Calculated properties

formula & symmetry & theory & formation energy from the elements [eV/atom] \\
\hline
ordered Ge$_{0.6}$Si$_{0.4}$ & Imm2 & r2SCAN & 0.02 \\